Simulation summary

When Mo(CO)6 adsorbed on a full inhibitor layer of HCOOH (bound by HCOOH + OH* → CHO2* + H2O; 4.1 per nm²) on amorphous SiO2 surface bearing 4.1 OH groups per nm² (A = 1.45 nm² per cell) is calculated with transition-state theory on r2SCAN+rVV10 (remark: not checked against measurements; one patch of a glass that a learned potential made; the slab has a lower form; with estimated vibrations), the Arrhenius activation energy Ea,des for desorption of the intact molecule, T = 250 °C is 0.44 eV, the log10 of the pre-exponential factor for molecular desorption in s⁻¹ at 250 °C is 16.4, the 150 °C rate constant for desorption as the intact molecule, as log10(k/s⁻¹) is 11.2, the 250 °C rate constant for desorption as the intact molecule, as log10(k/s⁻¹) is 12.2 and the 350 °C rate constant for desorption as the intact molecule, as log10(k/s⁻¹) is 12.9.
We ran optB88-vdW//rev-vdW-DF2 on cleavage of hydrogen from surface-bound AlHBr, with AlBr and H both staying adsorbed, on Al3Ti(110) terminated by aluminum (remark: this method puts whole depositions too far uphill) and found that its ΔE_rxn (species adsorbed separately) is 0.09 eV.